Simulation summary

Task: estimate the binary-encounter-Bethe (BEB) theory on G0W0 levels//ωB97X-D3(BJ) result for gaseous Bi(OMe)2 (name: dimethoxobismuth) (remark: not checked against measurements).
Answer: total EI cross section (50 eV) 14.0 Å², total EI cross section (70 eV) 14.7 Å², total EI cross section (100 eV) 14.3 Å², total EI cross section (200 eV) 11.4 Å², total EI cross section (500 eV) 6.69 Å² and total EI cross section (1000 eV) 4.06 Å²

Task: estimate the r2SCAN + T-matrix and Boltzmann transport result for Gd on Zn's site in ZnInGaO4 (R3m) (ordered model, charge +1, no free-carrier scattering, 1e20 defects/cm³) (remark: this method missed its lab check on dopants that give free carriers; the defect's scattering is probably a little low; the real, disordered material conducts heat much less well).
Answer: lattice thermal conductivity perpendicular to the c axis at 300 K 18.1 W/(m·K) and κ_ph(300 K) along c 12.0 W/(m·K)